{"formula": "bare W(110) slab", "case": "reaction MoCp2H2 → C10H11Mo* + H* (by C-H scission; MoCp2H2 = bis(cyclopentadienyl)dihydridomolybdenum) at a full inhibitor layer of acetic acid (bound by AcOH → C2H3O2* + ½ H2; 7.4 per nm²), less one molecule per cell,, in-plane cell area 1.48 nm²", "xc": "rev-vdW-DF2//r2SCAN+rVV10", "remark": "not checked against measurements; a product has no bond to the surface, and might desorb", "reaction energy with the products still adsorbed, referenced to the separated reactants [eV]": 1.34}
{"formula": "reaction Ti(HN(CH3)2)(NH2)(Cp)* → Ti(NH2)(Cp)* + HN(CH3)2* on N/Ti-terminated TiN(100)", "xc": "RPBE//rev-vdW-DF2", "remark": "this method puts whole depositions too far uphill", "reaction energy relative to isolated adsorbed species, without coadsorbate interactions [eV]": -0.45}
{"formula": "reaction Ru(chd)(CO)3* → Ru(cyclo[CH2CHCHCHCHCH])(CO)3* + H* on Ru(0001) precovered with 7.5 CO per nm²", "case": "1.59 nm² cell, chd: 1,3-cyclohexadiene", "xc": "r2SCAN+rVV10//rev-vdW-DF2", "remark": "this method puts whole depositions too far uphill", "reaction energy relative to isolated adsorbed species, without coadsorbate interactions [eV]": 0.18}
{"formula": "a-SiO2 with a surface OH coverage of 4.1 per nm²", "case": "reaction O-H* + HfCp(NMe2)3 → O-Hf(C5H5)(NMe2)2* + HNMe2 (HfCp(NMe2)3 = (cyclopentadienyl)tris(dimethylamido)hafnium) at a full inhibitor layer of butanoic acid (bound by nPrCOOH + OH* → C4H7O2* + H2O; 3.4 per nm²), less one molecule per cell,, in-plane cell area 1.45 nm²", "xc": "r2SCAN+rVV10", "remark": "not checked against measurements; one patch of a glass that a learned potential made; the separated products may be too high; the slab has a lower form", "ΔE_rxn (separated reactants → separated products) [eV]": -1.67}
{"formula": "Si(111) with one F on each top Si atom", "case": "etch step (*Si)2SiF2 → the surface without it + SiF2(g) (SiF2 leaving; once the site has reacted with 1 F2), 1.15 nm² slab cell", "xc": "r2SCAN+rVV10", "remark": "not checked against measurements; an adsorbed atom starts beneath the surface; other bonds change too", "reaction energy with the adsorbed products as the final state [eV]": 2.44}
{"formula": "bare Mo(110) slab", "case": "reaction MoO2Cl2 → MoO2Cl* + Cl* at a full inhibitor layer of N,N-dimethylaniline (bound by PhNMe2 → C8H10N* + ½ H2; 2.0 per nm²), less one molecule per cell,, in-plane cell area 1.54 nm²", "xc": "r2SCAN+rVV10", "remark": "not checked against measurements", "reaction energy with the products still adsorbed, referenced to the separated reactants [eV]": -5.06}
{"formula": "reaction SiF3I* → SiF2I* + F* on Ru/Si-terminated CsCl-type RuSi(110)", "xc": "RPBE//rev-vdW-DF2", "remark": "not checked against measurements", "reaction energy relative to isolated adsorbed species, without coadsorbate interactions [eV]": -0.62}
{"formula": "loss of one H atom from adsorbed MoO(OH)Cl2 to the surface, forming MoO2Cl2* and H*, on Si-terminated MoSi2(112) in the tetragonal phase", "xc": "optB88-vdW//rev-vdW-DF2", "remark": "this method puts whole depositions too far uphill", "reaction energy relative to isolated adsorbed species, without coadsorbate interactions [eV]": -0.35}
{"formula": "bare Cu(111)", "case": "reaction [C4H10O3P]* + MoO2Cl2 → Cl* + [C4H10O3P]MoO2Cl* at a full inhibitor layer of butylphosphonic acid (bound by BuPO3H2 → PC4H10O3* + ½ H2; 5.4 per nm²), 1.48 nm² cell", "xc": "optB88-vdW//r2SCAN+rVV10", "remark": "not checked against measurements; a chelated product may be lower", "reaction energy with the products still adsorbed, referenced to the separated reactants [eV]": -0.28}
{"formula": "borosilicate glass with four B to 15 Si (modelled as Si30B8O72)", "case": "reaction B-O + NH3 → B-NH2 + H-O of one molecule with one B-O bond, at one 1.36 Å bond picked as typical, with the attacked B bonded to 3 O, and the leaving O to 1 B and 1 Si at an angle of 145° to the bond", "xc": "PBE0-D3(BJ) on r2SCAN+rVV10 geometries", "remark": "the same calculation in r2SCAN+rVV10 missed its lab check on reaction energies; the glass is a bond-switching model", "reaction energy ΔE referenced to the isolated molecule and the bare glass, negative if favorable [eV]": 0.29}
{"formula": "decomposition of surface-bound C2H6 to surface-bound C2H5 and hydrogen adatom on Ni(111)", "xc": "r2SCAN+rVV10//rev-vdW-DF2", "remark": "not checked against measurements", "reaction energy relative to isolated adsorbed species, without coadsorbate interactions [eV]": -0.05}
{"formula": "the reaction SiF* → F* + Si* on Si-terminated PtSi(011) (axes b < a < c)", "xc": "rev-vdW-DF2", "remark": "not checked against measurements", "reaction energy relative to isolated adsorbed species, without coadsorbate interactions [eV]": -0.28}
{"formula": "disordered RuO2 on Ru(0001) with an OH density of 3.8 nm⁻² (ruthenium native-oxide model)", "case": "reaction OH* + AcOH → OAc* + H2O (AcOH = acetic acid), in-plane cell area 1.57 nm²", "xc": "r2SCAN+rVV10", "remark": "not checked against measurements; one patch of a glass that a learned potential made; the path is probably at a poor site", "reaction energy with the products still adsorbed, referenced to the separated reactants [eV]": -1.26, "ΔE_rxn (separated reactants → separated products) [eV]": -0.43, "energy cost of desorbing the volatile by-product [eV]": 0.83}
{"formula": "reaction Ni(tmeda)(C2H4)Cl* → Ni(tmeda)Cl* + C2H4* on Al/Ni-terminated NiAl(110)", "case": "tmeda: tetramethylethylenediamine", "xc": "rev-vdW-DF2", "remark": "this method puts whole depositions too far uphill; a bond is so stretched that an adsorbate may be little more than its pieces", "reaction energy relative to isolated adsorbed species, without coadsorbate interactions [eV]": -0.38}
{"formula": "a-Al2O3 with a surface OH coverage of 7.2 per nm²", "case": "reaction [C2F3O2]* + Mo(CO)6 → [C2F3O2]Mo(CO)5* + CO at a full inhibitor layer of CF3COOH (bound by CF3COOH + OH* → C2O2F3* + H2O; 3.6 per nm²), in-plane cell area 1.11 nm²", "xc": "HSE06-D3(BJ)//r2SCAN+rVV10", "remark": "not checked against measurements; one patch of a glass that a learned potential made; the separated products may be too high; the slab has a lower form", "ΔE_rxn (separated reactants → separated products) [eV]": 0.85}
{"formula": "elementary step Mo(NH3)I* → Mo(NH2)I* + H* on β-Mo2N(001) (Mo/N termination)", "xc": "r2SCAN+rVV10//rev-vdW-DF2", "remark": "this method puts whole depositions too far uphill; the program warned about an electronic state", "reaction energy relative to isolated adsorbed species, without coadsorbate interactions [eV]": -0.93}
{"formula": "the reaction Al(CH3CH(CH2)CH3)3* → Al(CH3CH(CH2)CH3)2* + CH3CH(CH2)CH3* on Al/Sc-terminated Al3Sc(111)", "xc": "r2SCAN+rVV10//rev-vdW-DF2", "remark": "this method puts whole depositions too far uphill", "reaction energy relative to isolated adsorbed species, without coadsorbate interactions [eV]": -0.48}
{"formula": "decomposition of surface-bound CCHCHCHCCH2CH2CO to surface-bound CCHCHCHCCHCH2CO and hydrogen adatom on Rh(211)", "xc": "RPBE//rev-vdW-DF2", "remark": "not checked against measurements", "reaction energy relative to isolated adsorbed species, without coadsorbate interactions [eV]": 0.00}
{"formula": "reaction Al(hfac)* → Al* + hfac* on Ir(111)", "case": "hfac: hexafluoroacetylacetonate", "xc": "RPBE//rev-vdW-DF2", "remark": "this method puts whole depositions too far uphill", "reaction energy relative to isolated adsorbed species, without coadsorbate interactions [eV]": 1.58}
{"formula": "amorphous SiBCN with 8% H (modelled as Si28B24N54C8H10)", "case": "reaction Si-C + H2O → Si-OH + H-C of one molecule with one Si-C bond, mean over 3 typical bonds", "xc": "r2SCAN+rVV10", "remark": "this method missed its lab check on reaction energies; the glass is a bond-switching model; this glass's gap and easiest reactions may be those of defects; many such bonds gave no path; at some sites the attacked bond doesn't fully break", "reaction energy ΔE referenced to the isolated molecule and the bare glass, negative if favorable [eV]": 1.66}
{"formula": "CH2CHCH2(ads) → CH2CHCH(ads) + H(ads) on CoAl(110) with mixed Al/Co termination", "xc": "r2SCAN+rVV10//rev-vdW-DF2", "remark": "not checked against measurements; the slab's lower magnetic state isn't used", "reaction energy relative to isolated adsorbed species, without coadsorbate interactions [eV]": -0.21}
{"formula": "amorphous Si2N2O", "case": "reaction Si-N + HBr → Si-Br + H-N of one molecule with one Si-N bond, at one 1.75 Å bond picked as typical, with the attacked Si bonded to 2 O and 2 N, and the leaving N to 3 Si at angles of 131° and 132° to the bond", "xc": "r2SCAN+rVV10", "remark": "this method missed its lab check on reaction energies; a learned potential made the glass", "reaction energy ΔE referenced to the isolated molecule and the bare glass, negative if favorable [eV]": 1.79}
{"formula": "amorphous SiOCN network in which 11% of the atoms are hydrogen (simulation cell Si40O40N18C10H14)", "case": "reaction Si-N + HF → Si-F + H-N of one molecule with one Si-N bond, minimum over the sampled bonds of this type", "xc": "r2SCAN on r2SCAN+rVV10 geometries", "remark": "the same calculation in r2SCAN+rVV10 missed its lab check on reaction energies; the glass is a bond-switching model", "reaction energy ΔE referenced to the isolated molecule and the bare glass, negative if favorable [eV]": -1.61}
{"formula": "hydroxylated monoclinic-phase HfO2 (-111), OH site density 2.3 per nm² terminal plus 2.3 per nm² bridging", "case": "reaction O-H* + MoF6 → O-MoF5* + HF (first ligand exchange), in-plane supercell area 1.31 nm²", "xc": "rev-vdW-DF2//r2SCAN+rVV10", "remark": "not checked against measurements", "reaction energy from separated reactants to separated products, best site found [eV]": -1.69}
{"formula": "scission of PF3* into PF2* and F* on Si-terminated MnP-type RhSi(011) (cell axes ordered b < a < c)", "xc": "optB88-vdW//rev-vdW-DF2", "remark": "not checked against measurements", "reaction energy relative to isolated adsorbed species, without coadsorbate interactions [eV]": -0.88}
{"formula": "reaction SiCl3CH3* → SiCl2CH3* + Cl* on Si-terminated ZrSi2(021) (axes c < a < b)", "xc": "rev-vdW-DF2", "remark": "not checked against measurements", "reaction energy relative to isolated adsorbed species, without coadsorbate interactions [eV]": -1.54}
{"formula": "amorphous Ta2O5 with 4.7 OH per nm²", "case": "reaction O-H* + Ru(tmm)(CO)3 → O-Ru(CO)3(tmm·H)* (Ru(tmm)(CO)3 = tricarbonyl(trimethylenemethane)ruthenium) at a full inhibitor layer of trimethoxy(propyl)silane (bound by Si(nPr)(OMe)3 + H* → SiC5H13O2* + CH4O; 1.6 per nm²), 1.27 nm² cell", "xc": "rev-vdW-DF2//r2SCAN+rVV10", "remark": "not checked against measurements; one patch of a glass that a learned potential made; the slab has a lower form", "reaction energy with the products still adsorbed, referenced to the separated reactants [eV]": -0.39}
{"formula": "loss of one N atom from adsorbed (CH3)3CN to the surface, forming CH3C(CH3)CH3* and N*, on Si-terminated WSi2(112) in the tetragonal phase", "xc": "optB88-vdW//rev-vdW-DF2", "remark": "not checked against measurements", "reaction energy relative to isolated adsorbed species, without coadsorbate interactions [eV]": -0.72}
{"formula": "AlFI* → AlI* + F* on the Al-terminated Al3Ta(110) surface", "xc": "rev-vdW-DF2", "remark": "this method puts whole depositions too far uphill; the surface itself rearranges", "reaction energy relative to isolated adsorbed species, without coadsorbate interactions [eV]": 0.55}
{"formula": "β-Si3N4(0001) with NH2 at 6.0 × 10¹⁴ cm⁻² and NH at 6.0 × 10¹⁴ cm⁻²", "case": "reaction N-SiH2I* + N → N-SiHI* + NH (hydrogen abstraction by a radical; following N-H* + SiH2I2 → N-SiH2I* + HI; the grafted Si is bonded to one NH of the surface), A_cell = 1.50 nm²", "xc": "HSE06-D3(BJ)//r2SCAN+rVV10", "remark": "not checked against measurements", "ΔE_rxn (separated reactants → separated products) [eV]": 0.15, "reaction energy ΔE_r before product desorption, referenced to the separated reactants [eV]": -0.03, "energy change on desorption of the product molecule (adsorbed → gas) [eV]": 0.18}
{"formula": "bare C54-TiSi2(001)", "case": "etch step ClF3(g) → ClF (near the surface, with no covalent bond to it) + F (on 1 Si and 1 Ti) + F (on 1 Ti) (ClF3 breaking its Cl-F bond), 1.57 nm² slab cell", "xc": "r2SCAN+rVV10", "remark": "not checked against measurements; the surface is metastable, as it has a lower form", "reaction energy relative to the separated reactants [eV]": -7.84}
{"formula": "4H-SiC (0001) surface with the remaining sites H-covered", "case": "reaction SiCl2(g) → SiCl2* (addition to dangling bonds; the Si atom bridges the two sites) at two neighbouring top atoms (bare Si and bare Si), in-plane supercell area 0.98 nm²", "xc": "HSE06-D3(BJ)//r2SCAN+rVV10", "remark": "not checked against measurements; its electronic state is in doubt", "reaction energy from separated reactants to product [eV]": -3.31}